Calculations on strontium cobalt vanadate (SrCo2V2O8) [I4_1cd] (at 300 K) with r2SCAN+U yield a lattice thermal conductivity (a) of 1.5 W/(m K), a lattice thermal conductivity (b) of 1.5 W/(m K) and a lattice thermal conductivity (c) of 2.0 W/(m K).
Calculations on Ba2TiSnO6 (barium titanium tin oxide) [Fm-3m] (at 300 K) with r²SCAN yield a frequency below which heat is carried (50%) of 74 cm-1 and a frequency below which heat is carried (90%) of 269 cm-1.
With r2SCAN+rVV10, we obtain for intermetallic Rb2TlBi [P2_1/m] a rms displacement at 298 K (Rb, a) of 0.187 Å, a rms displacement at 298 K (Rb, b) of 0.193 Å, a rms displacement at 298 K (Rb, c) of 0.184 Å, a rms displacement at 298 K (Tl, a) of 0.173 Å, a rms displacement at 298 K (Tl, b) of 0.169 Å and a rms displacement at 298 K (Tl, c) of 0.193 Å.
With r2SCAN+rVV10 and r2SCAN, we obtain for Rb2Pd3Se4 [Fddd] a strongest infrared line of 218 cm-1, a strongest infrared line's intensity of 67.8 km/mol, a total infrared intensity of 348 km/mol and a highest polar longitudinal frequency of 253 cm-1.
Calculations on Ag3(SO4)F [P-43m] with r²SCAN yield an elastic constant (C11) of 81.1 GPa, an elastic constant (C12) of 70.5 GPa and an elastic constant (C44) of 9.0 GPa.
With r²SCAN, we obtain for intermetallic Ca3Pd7Zn2 [R-3m] a resistivity rise at 300 K of 0.35 % per K, a resistivity at 77 K of 3.2 μΩ cm, a resistivity of 8nm wire along best of three axes at 300 K of 39 μΩ cm, a current weighted mean free path at 300 K of 13 nm, a Drude lifetime at 300 K of 24 fs and an electronic thermal conductivity by Wiedemann Franz at 300 K of 42 W/(m K).
Calculations on K2PtAs2 (potassium platinum arsenide) [Cmcm] with r2SCAN+rVV10 yield a mean on site force constant (K) of 30 N/m, a mean on site force constant (Pt) of 140 N/m and a mean on site force constant (As) of 123 N/m.
With r2SCAN + SOC, we obtain for hole-type charge carriers in Cs2H6TeO6Cl2 [P2_1/c] (remark: The holes are so heavy that they may hop rather than move in bands, which the calculation assumes) a Seebeck coefficient at 600 K (doping 1e+18 per cm³) of 812 μV/K, a Seebeck coefficient at 600 K (doping 1e+19 per cm³) of 614 μV/K, a Seebeck coefficient at 600 K (doping 1e+20 per cm³) of 415 μV/K and a Seebeck coefficient at 600 K (doping 1e+21 per cm³) of 215 μV/K.
With r²SCAN, we obtain for thallium tetrafluoroaluminate (TlAlF4) [C2/c] (remark: without LO-TO splitting) a top optical phonon of 660 cm⁻¹.
Calculations on MgZn7O8 (magnesium zinc oxide) [Cm] with r²SCAN (remark: signs depend on the cell's orientation) yield a piezoelectric strain coefficient (d31) of 0.0 pC/N, a piezoelectric strain coefficient (d32) of -0.2 pC/N, a piezoelectric strain coefficient (d33) of 0.2 pC/N and a piezoelectric strain coefficient (d35) of -12.3 pC/N.
Calculations on Ba2RhNbO6 [P63/mmc] (at 300 K) with r²SCAN yield a median free path (heat carriers) of 40 nm, a median speed (heat carriers) of 2.8 km/s and a median lifetime (heat carriers) of 14 ps.
With r2SCAN+rVV10, we obtain for Pt2GeO6 [C2/m] an isochoric specific heat at 298 K of 0.278 J/(g K).